Crystal	Space group	Theory	Result
SrNi₂Ga₅	Immm	DFT (r2SCAN)	stiffness matrix element C11 156 GPa; stiffness matrix element C12 58.2 GPa; stiffness matrix element C13 25.9 GPa; stiffness matrix element C22 162 GPa; stiffness matrix element C23 54.5 GPa; stiffness matrix element C33 133 GPa
Ba2SrZn3F12	R-3m	DFT (r2SCAN)	electric field gradient Vzz at Ba -2.56 ×10²¹ V/m²; quadrupole asymmetry parameter for barium 0.00; Ba quadrupolar coupling constant CQ (absolute value) 14.6 MHz; maximum barium nuclear quadrupole resonance (NQR) frequency 7.31 MHz; electric field gradient Vzz at Sr 7.63 ×10²¹ V/m²; quadrupole asymmetry parameter for strontium 0.00
Ba(OH)Br·2H₂O	P4/nmm	r2SCAN+rVV10	shear modulus G 14.1 GPa; Young's modulus 36.7 GPa; Poisson's ratio 0.30; ρ 3.75 g cm⁻³; K 29.4 GPa; Ranganathan–Ostoja-Starzewski anisotropy index 1.6
TiPtZn	P6̄2m	DFT (r2SCAN)	unscreened plasma frequency 2.89 eV; r.m.s. Fermi speed 3.04 ×10⁵ m/s; ρ·λ 19.1 ×10⁻¹⁶ Ω m²; lowest Drude plasma frequency 2.41 eV; largest principal plasma frequency 3.66 eV; ρ × λ (best axis) 11.7 ×10⁻¹⁶ Ω m²
SrCoZn	Imma	DFT (r2SCAN)	average Bader charge of Sr 1.20 e; average Bader charge of Co -0.64 e; average Bader charge of Zn -0.56 e
CaAl₄S₇	Pmn2₁	DFT (r2SCAN)	average Bader charge of Ca 1.63 e; average Bader charge of Al 2.35 e; average Bader charge of S -1.58 e
RbP4N7	Pnma	DFT (r2SCAN)	mean Bader atomic volume of rubidium 23.0 Å³; mean Bader atomic volume of phosphorus 3.4 Å³; mean Bader atomic volume of nitrogen 15.3 Å³
V₉Ir	C2/m	DFT (r2SCAN)	stiffness matrix element C11 310 GPa; stiffness matrix element C12 159 GPa; stiffness matrix element C13 182 GPa; stiffness matrix element C22 285 GPa; stiffness matrix element C23 205 GPa; stiffness matrix element C33 272 GPa